1. [Mg(NO₃)(OH)(H₂O)₄]⁰(aq), octahedral, singlet, ligand bound by 1 O; ligand, in any protonation state: nitrate: B3LYP-D4/C-PCM with no outer waters bond length between Mg and the ligand O atom 2.160 angstrom, bond length R(Mg–OH) 1.954 angstrom, length of the shortest Mg–OH₂ bond 2.120 angstrom, maximum Mg–O(water) bond length 2.135 angstrom